DFT results

formula  case  functional  remark  result
non-crystalline In2O3  In atom (bonded to 6 O at 2.10 to 2.28 Å) (the higher in coupling of 2 such), defect-free, quenched sample 7  r2SCAN  such values missed their lab check, which had only other elements; a learned potential made the glass  ¹¹⁵In NQCC (C_Q) -133 MHz; η (EFG) 0.73
BAs:C (F-43m, [C] = 1.1×10²¹ cm⁻³, 3.12% of the As sublattice)  periodic array of neutral dopants, at the undoped r2SCAN lattice, site symmetry -43m  r2SCAN  not checked against measurements  average C nearest-neighbor distance 1.729 Å; C off-centering distance 0.00 Å; average distance from the original host atom to its nearest neighbors before substitution 2.072 Å
the reaction Al(iPr-amd)(C2H5)* → Al(C2H5)* + iPr-amd* on Al-terminated Ni2Al3(10-11)  iPr-amd: N,N'-diisopropylacetamidinate  harmonic transition-state theory on optB88-vdW//rev-vdW-DF2  the same calculation in rev-vdW-DF2 missed its lab check on barriers  log10 of the rate constant of the forward reaction in s⁻¹ at 200 °C 2.7; log10 of the rate constant of the forward reaction in s⁻¹ at 300 °C 4.8; log10 of the rate constant of the forward reaction in s⁻¹ at 400 °C 6.3; log₁₀(k_−1/s⁻¹), reverse step, per site with θ = 1 for each reacting adsorbate, T = 300 °C 2.4
the reaction OC(O)CHC(O)O* → OC(O)CHCO* + O* on Pt(111)  -  optB88-vdW//rev-vdW-DF2  not checked against measurements  surface reaction energy ΔE, each adsorbate in its own cell 0.00 eV
α-PbO2-structured TiO2 with 1 Ti replaced by Gd and 1 O replaced by F in a cell of 16 formula units  lowest arrangement found, stress-free  r2SCAN+rVV10  this method missed its lab check; the rutile cell can't hold a distortion that may lower it; the α-PbO2-type cell is partly reconstructed; these methods wrongly put other TiO2 phases below rutile; the α-PbO2-type cell's phonons weren't tested  E_rel (rutile reference) -46.0 meV per formula unit
interstitial F in amorphous Ga-Zn oxide (Ga:Zn = 1:1)  at a site where it rests at charge -1 as a fluoride ion, with F bonded to Ga at 1.85 Å, Zn at 2.06 Å, Fermi level at the conduction band minimum, against ½F2  HSE06 (relaxed in HSE06)  a learned potential made the glass; not checked against measurements; one site in one model  E_f (q = -1) -3.53 eV
slab of Al0.25Ga0.75N with Si3N4-covered polar faces  N atom (bonded to 4 Si at 1.73 to 1.97 Å; 3.0 Å from the defect's centre; 4.1 Å into the amorphous Si3N4 from the interface at the N face (000-1) of Al0.25Ga0.75N) at interstitial H (charge -1; 5.4 Å into the amorphous Si3N4 from the interface at the N face (000-1) of Al0.25Ga0.75N) in a stack  PBEsol ΔSCF on HSE06 geometries  atoms' shifts narrowly missed their lab check; one small model of the interface; includes a wider rearrangement of the stack  N 1s chemical shift relative to the same atom in the absence of the defect 1.12 eV; initial-state contribution to the N 1s core-level shift relative to the same atom without the defect 1.33 eV; final-state contribution to the N 1s core-level shift relative to the same atom without the defect -0.21 eV
AlBr2I on the Al-terminated (110) surface of D0₂₃ ZrAl3  -  detailed balance with unit sticking on rev-vdW-DF2  this method missed its lab check on binding energies  log10 k_des(200 °C) in s⁻¹ -8.4; log10 k_des(300 °C) in s⁻¹ -4.0; log10 k_des(400 °C) in s⁻¹ -0.9